First-principles data

At the r2SCAN+rVV10//rev-vdW-DF2 level, cyclo[C(CH2)CHCHCHCH]* + * → cyclo[C(CH)CHCHCHCH]* + H* on HfN(100) (Hf/N-terminated) (remark: the same calculation in rev-vdW-DF2 missed its lab check) shows an activation barrier from the adsorbed reactant of 1.78 eV and an energy of the transition state relative to the gas-phase reactant of -2.11 eV.